DFT results

Crystal & Space group & Case & Theory & Remark & Result \\
\hline
tetragonal lead bromide (PbBr$_{2}$) & P4$_{2}$/mnm & (100) slab, 10.6 Å thick film & HSE06@PBE & doubtful: the step to a band edge, which was taken from another method's bands, may not hold here & electron affinity 3.74 eV \\
orthorhombic C1 N2 Ta1 W2(010) & Amm2 & 4.4 Å thick film & r²SCAN+rVV10 & - & work function 4.69 eV \\
rhombohedral Ag(11-20) & R-3m & 7.1 Å thick film & SCC-DFTB (tight binding) & - & density of states within about 0.2 eV of the Fermi level 0.385 states/eV per atom \\
LaRh2As2 & P4/nmm & - & PBE & - & volume 18.9 Å³/atom \\
cubic ruthenium oxide (RuO$_{2}$) & Pa-3 & Cl$_{\mathrm{O}}$, substitution level 1/16 & PBEsol & doubtful: the average over energy may be far from the value at the Fermi level itself, and can even change the other way & density of states within about 0.4 eV of the Fermi level 0.496 states/eV per atom \\
orthorhombic S2 Se2 Te1 Zn5 & Imm2 & - & PBE & doubtful: it includes the strain energy of another functional's geometry & formation energy -0.62 eV/atom \\
chalcopyrite BeSnAs$_{2}$(110) & I-42d & 11.9 Å thick film & RPBE & - & ionization potential 4.68 eV \\
rhombohedral zinc aluminum sulfide (Zn$_{3}$Al$_{2}$S$_{6}$) & R3 & N$_{\mathrm{S}}$ (site 3 of 4), substitution level 1/18 & PBEsol & - & net spin moment of the cell 1 μB; largest spin moment on one atom 0.531 μB \\
Ge1 P1 & - & As$_{\mathrm{Ge}}$ (site 3 of 3) in a sheet, substitution level 1/18 & PBE+D3 & - & electron affinity 4.40 eV \\
CdZnTe2 & P3m1 & (11-20) surface, 8.8 Å film & r²SCAN+D3(BJ) & - & electron affinity 3.39 eV \\
orthorhombic indium gallium arsenide (In$_{4}$GaAs$_{5}$) & Imm2 & (100) slab, 4.3 Å thick film & PBE & - & surface energy 0.37 J/m2 \\
hexagonal scandium gallium carbide (ScGa$_{3}$C$_{3}$) & P-6m2 & (11-20) slab, 6.9 Å thick film & PET-MAD-S 1.6 (machine-learned potential) & - & surface energy 0.29 J/m2 \\
trigonal gold copper antimonide (AuCuSb$_{2}$) & P-3m1 & (10-10) slab, 3.7 Å thick film & PBEsol & - & density of states within about 0.2 eV of the Fermi level 0.247 states/eV per atom \\
monoclinic Ge1 Sb2 Sn1 Te5(010) & Cm & 6.2 Å thick film & r2SCAN & - & electron affinity 3.82 eV \\
cubic Al1 B3 P4 & P-43m & P$_{\mathrm{i}}^{0}$, 32-atom supercell & PBE+D2 & - & net spin moment of the cell 0.995 μB; largest spin moment on one atom 0.115 μB \\
triclinic C1 Ge1 Si5 Sn1 & P1 & Al$_{\mathrm{Ge}}$, substitution level 1/4 & r2SCAN & - & substitution energy 0.11 eV \\
tetragonal Pd-Au compound PdAu(100) & P4/nmm & 7.2 Å thick film & LDA & - & density of states within about 0.2 eV of the Fermi level 0.971 states/eV per atom \\
cubic Ta-V-Mo compound TaV$_{4}$Mo & F-43m & v$_{\mathrm{Ta}}^{0}$, pure-element reservoirs, 24-atom supercell & SevenNet-0 (machine-learned potential) & - & formation energy 4.21 eV \\
Nb2CN & Imm2 & (100) surface, 4.5 Å film & PBE & - & work function 3.93 eV \\
trigonal S1 Se3 Ta2 & P3m1 & I$_{\mathrm{Se}}$ (site 3 of 3), substitution level 1/12 & r²SCAN+D3(BJ) & - & lattice constant a 3.431 Å; lattice constant c 12.80 Å; mean distance from the doped site to its 3 nearest neighbours 2.859 Å; change in volume per atom 2.434 % \\
tetragonal barium manganese arsenide (BaMn$_{2}$As$_{2}$) & I4/mmm & Pb$_{\mathrm{As}}$, substitution level 1/10 & PBEsol & not the ground state & density of states within about 0.4 eV of the Fermi level 0.777 states/eV per atom; spin polarisation near the Fermi level -15.93 %; net spin moment of the cell 21.23 μB; largest spin moment on one atom 2.343 μB \\
trigonal Ag-Cu-Al compound AgCuAl(11-20) & P3m1 & 5.6 Å thick film & PBEsol & - & density of states within about 0.2 eV of the Fermi level 0.385 states/eV per atom \\
orthorhombic Mg-In-Sn compound MgIn$_{2}$Sn & Cmmm & - & r2SCAN & - & calculated band gap 0.00 eV \\
tetragonal copper thallium selenide (Cu$_{2}$TlSe$_{2}$) & I4/mmm & (100) slab, 5.7 Å thick film & PBE & - & work function 5.03 eV \\